Calculated properties

Al₁₆Ca₅Cr₂O₄₈Si₂Y₇ (space group P1)
functional: r2SCAN+U
hole eff. mass (8° from [101]): 6.2 mₑ
hole eff. mass (9° from [101̄]): 41 mₑ

AgCoCrF₆ (space group P3̄1c)
functional: r2SCAN+U
effective hole mass parallel to the ab plane: 10 mₑ
hole eff. mass (c direction): 4.3 mₑ

C₁₀H₁₀Cl₂N₂O (space group P1̄)
functional: r2SCAN+rVV10
hole eff. mass (8° from [110]): 1.6 mₑ
m_h* along [11̄0]: 6.9 mₑ

MgO₁₀V₄ (space group P1̄)
functional: r2SCAN+U
hole eff. mass (11° from c): 2.3 mₑ
effective mass of holes at 11° to the ac-plane normal: 3.6 mₑ

CH₄FrN₃ (space group Pnma)
functional: r2SCAN+rVV10
a-axis hole effective mass: 2.1 mₑ
hole eff. mass (c direction): 3.9 mₑ
effective mass of holes in the b direction: 4.5 mₑ

ordered Cs₀.₅Li₀.₅LaSe₂ (space group Cmcm)
functional: r2SCAN+rVV10
hole eff. mass (c direction): 0.78 mₑ
a-axis hole effective mass: 2.2 mₑ
effective mass of holes in the b direction: 3.6 mₑ

SrCaMnTiO6 (space group P21)
functional: r2SCAN+U
valence-band hole effective mass at an angle of 8° to a: 2.8 mₑ
effective mass of holes in the b direction: 2.8 mₑ
effective hole mass along a direction tilted 8° from the normal to the a–b plane: 3.0 mₑ

BSe (boron monoselenide) (space group P3̄m1)
functional: r2SCAN+rVV10
effective hole mass parallel to the ab plane: 1.5 mₑ
hole eff. mass (c direction): 0.26 mₑ

F₆InRbZr (space group P3̄1c)
functional: r2SCAN
effective hole mass parallel to the ab plane: 2.9 mₑ
hole eff. mass (c direction): 0.55 mₑ

AcF₈InNa₂ (space group P2/m)
functional: r2SCAN
hole eff. mass (c direction): 2.1 mₑ

Cs₂B₁₂Cl₁₂ (cesium dodecachlorododecaborate) (space group R3̄)
functional: r2SCAN
effective hole mass parallel to the ab plane: 34 mₑ

(HCl)2(Br2) (space group P-1)
functional: r2SCAN+rVV10
m_h* (3° from b): 2.5 mₑ
valence-band hole effective mass at an angle of 4° to a: 7.0 mₑ
effective hole mass along a direction tilted 2° from the normal to the a–b plane: 39 mₑ

CdORaSe (space group P6₃mc)
functional: r2SCAN+rVV10
effective hole mass parallel to the ab plane: 2.4 mₑ
hole eff. mass (c direction): 4.8 mₑ

ISiTe (space group C2/m)
functional: r2SCAN+rVV10
effective hole mass along a direction tilted 7° from the normal to the a–b plane: 0.30 mₑ
valence-band hole effective mass at an angle of 7° to a: 0.91 mₑ
effective mass of holes in the b direction: 1.4 mₑ

Br₄I₃SeTa₃ (space group P3m1)
functional: r2SCAN+rVV10
effective hole mass parallel to the ab plane: 7.3 mₑ
hole eff. mass (c direction): 7.0 mₑ

Ba₂Ca₂Sb₂Se (space group I4/mmm)
functional: r2SCAN+rVV10
effective hole mass parallel to the ab plane: 1.2 mₑ
hole eff. mass (c direction): 0.27 mₑ